Q: What does B2GP-PLYP-D3(BJ)//ωB97X-D3(BJ) give for the gas-phase dissociative electron attachment e⁻ + Ru(EtCp)(CO)2 → Ru(CO)2 + EtCp⁻ (remark: not checked against measurements)?
A: The thermochemical threshold energy at 0 K is 2.49 eV.

Q: What does r2SCAN-D4//ωB97X-D3(BJ) give for the gas-phase dissociative ionization e⁻ + CF3Cl → CF2Cl + F⁺ + 2 e⁻?
A: The thermochemical threshold energy at 0 K is 22.62 eV.

Task: estimate the B2GP-PLYP-D3(BJ)//ωB97X-D3(BJ) result for the gas-phase DEA reaction TaFCl$_3$ + e⁻ → TaFCl$_2$ + Cl⁻ (remark: not checked against measurements; a ground state's spin is unsure).
Answer: thermochemical threshold energy at 0 K 0.80 eV

Q: What does ωB97M-V//ωB97X-D3(BJ) give for the gas-phase dissociative ionization e⁻ + MoCl2(OEt) → MoCl2⁺ + OEt + 2 e⁻ (remark: not checked against measurements; a structure keeps a stray imaginary mode)?
A: The thermochemical threshold energy at 0 K is 12.50 eV.

Task: estimate the PBE0-D3(BJ)//ωB97X-D3(BJ) result for the BI$_2$⁺ + Br + 2e⁻ channel in electron ionization of gaseous BBrI$_2$ (remark: not checked against measurements).
Answer: thermochemical threshold energy at 0 K 11.02 eV

Task: estimate the B2GP-PLYP-D3(BJ)//ωB97X-D3(BJ) result for the gas-phase dissociative ionization e⁻ + MoCl3(OtBu) → MoCl3 + OtBu⁺ (rearranged) + 2 e⁻ (remark: not checked against measurements).
Answer: thermochemical threshold energy at 0 K 9.54 eV

Q: What does r2SCAN-D4//ωB97X-D3(BJ) give for the gas-phase dissociative electron attachment e⁻ + 4-MeOC6H4NH2 → C6H6NO⁻ (SMILES Nc1ccc([O])cc1) + CH3 (parent molecule: 4-methoxyaniline) (remark: not checked against measurements)?
A: The thermochemical threshold energy at 0 K is 0.52 eV.

Task: estimate the PBE0-D3(BJ)//ωB97X-D3(BJ) result for the gas-phase dissociative electron attachment e⁻ + PhNO2 → Ph⁻ + NO2 (parent molecule: nitrobenzene) (remark: not checked against measurements).
Answer: thermochemical threshold energy at 0 K 2.12 eV

Task: estimate the ωB97M-V//ωB97X-D3(BJ) result for the gas-phase dissociative ionization e⁻ + SbH2(SiMe3) → SbH2 + SiMe3⁺ + 2 e⁻ (remark: not checked against measurements).
Answer: thermochemical threshold energy at 0 K 8.70 eV

Q: What does PBE0-D3(BJ)//ωB97X-D3(BJ) give for the gas-phase dissociative ionization e⁻ + GeCl2(NH2) → GeCl2 + NH2⁺ + 2 e⁻ (remark: not checked against measurements)?
A: The thermochemical threshold energy at 0 K is 12.75 eV.

Task: estimate the PBE0-D3(BJ)//ωB97X-D3(BJ) result for the gas-phase ion-pair formation e⁻ + AlHFCl → AlHCl⁺ + F⁻ + e⁻ (remark: not checked against measurements).
Answer: thermochemical threshold energy at 0 K 10.77 eV

Task: estimate the ωB97M-V//ωB97X-D3(BJ) result for the gas-phase dissociative electron attachment e⁻ + Mo(EtCp)(CO)2(NO) → Mo(CO)2(NO) + EtCp⁻ (remark: not checked against measurements; the double hybrid and the other functionals disagree).
Answer: thermochemical threshold energy at 0 K 3.47 eV